First-principles data

TaWPS (Pmm2) by DFT-r2SCAN → K0 222 GPa